DFT results

According to r²SCAN, neutral interstitial B (B_i) in cubic Pd3LaS4 in No. 223 (calculated in a cell of 32 atoms) has a theoretical gap between filled and empty levels of 0.000 eV. At the CAM-B3LYP level, Co substituting for In (next to 1 Ga and 3 S) in InGaSSe in R3m (12.5% Co) shows a theoretical gap between filled and empty levels of 2.572 eV, a net spin moment of the cell of 2 μB and a largest spin moment on one atom of 2.287 μB. At the PBE0 level, a S-for-As substitution (S_As) (8-fold site) in tetragonal Mg4CsAs3 in No. 123 (1-in-12 replacement) shows a theoretical gap between filled and empty levels of 0.000 eV. At the HSE06 level, orthorhombic Sn4Pd11Al in No. 40 (far configuration) shows a theoretical gap between filled and empty levels of 0.000 eV. At the HSE06 level, an In-for-Hg substitution (In_Hg) in a sheet of HgPF6Br (25% In-doped) shows a theoretical gap between filled and empty levels of 0.000 eV. According to PBEsol, a neutral Ni-on-S antisite in AgNiSO4F in P-1 (32-atom cell) has a theoretical gap between filled and empty levels of 0.000 eV. According to rMS-RPBEl, a neutral Al interstitial in Al7P2As3Sb2 in R3m (56-atom cell) has a theoretical gap between filled and empty levels of 0.000 eV. At the r2SCAN+D3(BJ)-ATM level, Cu substituting for Zn in Pd3ZnO6 in Cmmm (1 in 4) shows a theoretical gap between filled and empty levels of 0.155 eV. According to HSE06, an In-for-Ga substitution (In_Ga) in cubic Ga2V3C in No. 213 (1-in-8 replacement) has a theoretical gap between filled and empty levels of 0.000 eV. According to HSE06, a neutral Hg-on-S antisite defect (Hg_S) in trigonal Zn3HgSTe3 in No. 156 (calculated in a cell of 32 atoms) has a theoretical gap between filled and empty levels of 0.000 eV. At the DD-r2SCANH level, Rh substituting for Ti in ilmenite-type ZnTiO3 in R-3 (1 in 8) shows a theoretical gap between filled and empty levels of 1.989 eV, a net spin moment of the cell of 1 μB and a largest spin moment on one atom of 0.722 μB. At the optB86b-vdW level, a neutral O self-interstitial (O_i) in cubic Pd6LuNaO8 in No. 200 (calculated in a cell of 32 atoms) shows a theoretical gap between filled and empty levels of 0.000 eV. According to r²SCAN, Si substituting for S (site 4 of 5) in ZnS in Cm (1 in 20) has a theoretical gap between filled and empty levels of 0.000 eV. According to RS-DDH, a Zn-for-Se substitution (Zn_Se) (site 2 of 2) in 3R-gallium selenide (1-in-14 replacement) has a theoretical gap between filled and empty levels of 0.802 eV, a net spin moment of the cell of 2 μB and a largest spin moment on one atom of 0.216 μB. At the r2SCAN+D3(BJ)-ATM level, a neutral vacant P site (Va_P) (site 4 of 5) in monoclinic Al2In6P5Sb3 in No. 6 (calculated in a cell of 32 atoms) shows a theoretical gap between filled and empty levels of 0.000 eV. According to RS-DDH, a Zn-for-Tl substitution (Zn_Tl) (next to 2 At and 4 Br) in orthorhombic Tl4Br3At in No. 65 (1-in-16 replacement) has a theoretical gap between filled and empty levels of 1.325 eV, a net spin moment of the cell of 1 μB and a largest spin moment on one atom of 0.395 μB.